Computed values

Mg replacing In near the interface of an amorphous HfO₂ layer on amorphous In₂O₃, 3.0 Å into the amorphous In2O3 from interface 1 | hybrid DFT (HSE06) (remark: one site in one model; a metastable level; the glass itself may hold the carrier; this method missed its lab check) | 0/-1 trap level above the valence band edge of amorphous In₂O₃: 0.82 eV